Simulation summary

Q: What does r²SCAN+rVV10+SOC give for a (001)-oriented surface of Ti2NbAl9 [Immm] (5.7 Å slab) (remark: doubtful: it includes the strain energy of another functional's geometry)?
A: The surface formation energy is 2.1 J m⁻².

Task: estimate the DFT (r2SCAN) result for a (100)-oriented surface of La2Cu2O5 [C2/m] (18.3 Å slab).
Answer: surface formation energy 0.6 J m⁻²

Q: What does DFT (r2SCAN) give for a (110)-oriented surface of ReGaSi [P4/nmm] (11.2 Å slab)?
A: The surface formation energy is 2.1 J m⁻².

Q: What does DFT (r2SCAN) give for a (10-10)-oriented surface of YNi2Ga [P63/mmc] (10.6 Å slab)?
A: The surface formation energy is 2.0 J m⁻².

Task: estimate the DFT-LDA result for the (010) surface of Zr2Ti3N5 [Immm] (8.8 Å film) (remark: doubtful: it includes the strain energy of another functional's geometry).
Answer: surface formation energy 1.8 J m⁻²

Q: What does r²SCAN+SOC give for a (11-20)-oriented surface of SnGe3 [R-3] (15.5 Å slab) (remark: doubtful: it includes the strain energy of another functional's geometry)?
A: The surface formation energy is 0.8 J m⁻².

Task: estimate the hybrid DFT (HSE06) result for a (100)-oriented surface of V5W2Cr [I4/mmm] (8.5 Å slab) (remark: doubtful: it includes the strain energy of another functional's geometry).
Answer: surface formation energy 3.0 J m⁻²

Task: estimate the DFT (PBEsol) result for the (001) surface of CoAgCu [C2/m] (13.5 Å film).
Answer: surface formation energy 1.3 J m⁻²

Q: What does DFT (PBEsol) give for a (110)-oriented surface of PdNi2Al3 [P4/mmm] (4.1 Å slab)?
A: The surface formation energy is 1.7 J m⁻².

Q: What does DFT (PBEsol) give for the (010) surface of BaPt2GeBi [P21/m] (9.3 Å film)?
A: The surface formation energy is 0.7 J m⁻².

Task: estimate the DFT (r2SCAN) result for a (100)-oriented surface of Cd2SeTe [P4/nmm] (4.2 Å slab).
Answer: surface formation energy 0.3 J m⁻²

Task: estimate the hybrid DFT (HSE06) result for a (110)-oriented surface of CaMgAgGa [F-43m] (9.8 Å slab) (remark: doubtful: it includes the strain energy of another functional's geometry).
Answer: surface formation energy 0.6 J m⁻²

Q: What does DFT (r2SCAN) give for a (11-20)-oriented surface of In5NP4 [R3m] (6.1 Å slab)?
A: The surface formation energy is 0.7 J m⁻².

Q: What does DFT-LDA give for a (11-20)-oriented surface of Ag3Cu2Al3 [R3m] (4.2 Å slab) (remark: doubtful: it includes the strain energy of another functional's geometry)?
A: The surface formation energy is 1.3 J m⁻².

Task: estimate the hybrid DFT (HSE06) result for the (10-10) surface of ScAu2Zn2Ga [P-3m1] (11.6 Å film) (remark: doubtful: it includes the strain energy of another functional's geometry).
Answer: surface formation energy 1.1 J m⁻²

Q: What does hybrid DFT (HSE06) give for the (110) surface of Sr4ZnIn3 [P4/mmm] (8.3 Å film) (remark: doubtful: it includes the strain energy of another functional's geometry)?
A: The surface formation energy is 0.6 J m⁻².

Task: estimate the MACE-MPA-0 (machine-learned potential) result for the (010) surface of TaMo [C2/m] (9.0 Å film).
Answer: surface formation energy 2.8 J m⁻²

Task: estimate the SevenNet-0 (machine-learned potential) result for a (100)-oriented surface of LaCoNiAs2 [I-4m2] (6.1 Å slab).
Answer: surface formation energy 1.0 J m⁻²

Q: What does DFT (PBEsol) give for a (10-10)-oriented surface of In2Ga4As3Sb3 [P31m] (6.4 Å slab)?
A: The surface formation energy is 0.5 J m⁻².

Q: What does r²SCAN+SOC give for the (100) surface of Au2Ag [Pnma] (5.8 Å film)?
A: The surface formation energy is 1.1 J m⁻².

Q: What does MACE-MPA-0 (machine-learned potential) give for the (10-11) surface of SrTa2O6 [P-31m] (10.4 Å film)?
A: The surface formation energy is 0.7 J m⁻².

Q: What does DFT (PBEsol) give for a (11-20)-oriented surface of CsKZn2As2 [P-3m1] (8.4 Å slab)?
A: The surface formation energy is 0.4 J m⁻².

Task: estimate the SevenNet-0 (machine-learned potential) result for the (110) surface of MnPt3Cu [Cmcm] (7.6 Å film) (remark: not the ground state).
Answer: surface formation energy 1.5 J m⁻²

Q: What does DFT-LDA give for a (100)-oriented surface of Ag4Al7 [C2/m] (9.1 Å slab) (remark: doubtful: it includes the strain energy of another functional's geometry)?
A: The surface formation energy is 1.1 J m⁻².

Q: What does SevenNet-0 (machine-learned potential) give for a (10-10)-oriented surface of TiNb2Ru3 [P-3m1] (15.2 Å slab)?
A: The surface formation energy is 1.7 J m⁻².

Task: estimate the vdW-DF-C09 result for the (010) surface of In2GaP2Sb [Imm2] (6.3 Å film) (remark: doubtful: it includes the strain energy of another functional's geometry).
Answer: surface formation energy 0.8 J m⁻²

Q: What does DFT (r2SCAN) give for a (010)-oriented surface of Mg2SiO4 [Fddd] (11.6 Å slab)?
A: The surface formation energy is 1.0 J m⁻².

Task: estimate the DFT (PBEsol) result for a (001)-oriented surface of K2NiF4-type Sr2RuO4 (6.3 Å slab).
Answer: surface formation energy 0.8 J m⁻²

Q: What does PET-OMat-S (machine-learned potential) give for a (100)-oriented surface of PbFCl-type NdSeF (4.0 Å slab)?
A: The surface formation energy is 0.4 J m⁻².

Q: What does DFT (PBEsol) give for a (010)-oriented surface of Mg2Pt3Al [Cmmm] (6.2 Å slab)?
A: The surface formation energy is 1.8 J m⁻².

Q: What does hybrid DFT (HSE06) give for a (010)-oriented surface of InAl4PAs4 [Cm] (4.0 Å slab)?
A: The surface formation energy is 0.6 J m⁻².

Q: What does hybrid DFT (HSE06) give for a (110)-oriented surface of V4CrIr5 [P4/mmm] (7.6 Å slab) (remark: doubtful: it includes the strain energy of another functional's geometry)?
A: The surface formation energy is 3.3 J m⁻².